WB2 (tungsten diboride) (R-3m, no. 166) was studied in r2SCAN, where its stiffness matrix element C33 equals 938.3 GPa, its stiffness matrix element C44 equals 294.6 GPa, its Poisson's ratio ν_H in the Hill approximation equals 0.189, its longitudinal sound speed in the polycrystalline material equals 7.447 km/s, its transverse acoustic velocity v_T in polycrystalline form equals 4.612 km/s and its θ_D^el equals 713.4 K. Within mBEEF, B5N3As2 (Imm2, no. 44) is found to have a computed band gap of 0.0 eV. Within PET-MAD-S 1.6 (machine-learned potential), ScAgGa (P-6m2, no. 187) ([1-100] axis strained by +1.5%, remaining dimensions unchanged) is found to have a min. optical phonon freq. at Γ (imag. as negative) of 75.79 cm-1. CdZn4S3Te2 (R3m, no. 160) (4 GPa) was studied in MACE-MPA-0 (machine-learned potential), where its min. optical phonon freq. at Γ (imag. as negative) equals 20.31 cm-1. La4O (Pm-3m, no. 221) was studied in PBEsol, where its bulk modulus equals 53 GPa. Within PET-OMat-S (machine-learned potential), ordered Mg0.5Hg0.5S (P-4m2, no. 115) is found to have a V/N of 25 A^3/atom. Within PET-MAD-S 1.6 (machine-learned potential), In2AlGaS4 (I-42m) is found to have a ΔH_f of -0.9 eV per atom. Within PBEsol, BaAuIn (P-6m2) is found to have a V/N of 30 A^3/atom. Within PBEsol, TiAl3-type Pd3In (2.5 GPa) is found to have a V/N of 15 A^3/atom. Within PBEsol, ZrSn3O8 (Immm, no. 71) is found to have a V/N of 12 A^3/atom. Within HSE06, Mo2Ru4IrAl (R-3m, no. 166) is found to have a DOS near E_F (about ±0.2 eV) of 0.140 states/eV per atom. VPtTe4 (P-3m1) was studied in rSCAN, where its DOS near E_F (about ±0.2 eV) equals 0.607 states/eV per atom, its spin polarisation in the vicinity of the Fermi level equals 61.20 % and its largest local magnetic moment (spin contribution) equals 1.992 μ_B.